Simulation summary

crystal	system	theory	remark	result
tungsten grain boundary diffusion in fcc iridium at the Σ9 (221)[1-10] symmetric tilt GB	-	GGA-PBEsol	the same calculation in r2SCAN missed its lab check	Q along [1-10] (formation + migration) 3.55 eV; Q along [11-4] (formation + migration) 3.73 eV; activation energy in the easiest direction minus the bulk value -1.61 eV; minimum Q_gb plus segregation energy, relative to lattice diffusion -1.81 eV
Ar diffusion in the fcc Rh matrix, away from grain boundaries	-	r²SCAN	this method missed its lab check	Q = E_f + E_m (E_f = 0 if no defect must form) 2.72 eV
N diffusion along the coincidence interface of Mo(110) with bcc Ta(110)	9:8 surface cells in registry, relative rotation 19.5°, tantalum strained by 1.1% and 1.1%	GGA-PBEsol	the same calculation in r2SCAN missed its lab check; an idealized interface; metastable, as the host can rebuild around the defect; the defect probably lies lower away from the interface; an atom of the conductor has entered the other material	Q along [-111] (formation + migration) 1.35 eV; Q along [1-12] (formation + migration) 1.38 eV; activation energy in the easiest direction minus the bulk value 0.55 eV; minimum Q_gb plus segregation energy, relative to lattice diffusion -1.34 eV
oxygen grain boundary diffusion in fcc copper at the Σ9 (221)[1-10] symmetric tilt GB	-	RPBE	the same calculation in r2SCAN missed its lab check	Q along [1-10] (formation + migration) 0.09 eV; Q along [11-4] (formation + migration) 0.81 eV; activation energy in the easiest direction minus the bulk value -0.38 eV; minimum Q_gb plus segregation energy, relative to lattice diffusion -1.13 eV
Ag diffusion along the Σ3(112)[1-10] symmetric tilt GB in bcc Mo	-	RPBE	the same calculation in r2SCAN missed its lab check	Q along [1-10] (formation + migration) 3.51 eV; Q along [11-1] (formation + migration) 3.36 eV; activation energy in the easiest direction minus the bulk value -0.16 eV; minimum Q_gb plus segregation energy, relative to lattice diffusion -0.52 eV
C diffusion along the Σ7 (0001) twist grain boundary in hcp Ru	-	r²SCAN	this method missed its lab check	Q along [3-1-20] (formation + migration) 1.89 eV; Q along [-15-40] (formation + migration) 1.89 eV; activation energy in the easiest direction minus the bulk value 0.43 eV; minimum Q_gb plus segregation energy, relative to lattice diffusion -0.92 eV
Cl diffusion along the coherent interface of Ir(111) with Ru(0001)	matched at 1:1 surface cells, rotated by 0°, Ru strained by 0.5% and 0.5%	r²SCAN	this method missed its lab check; an idealized interface	Q along [-101] (formation + migration) 3.48 eV; Q along [1-21] (formation + migration) 3.48 eV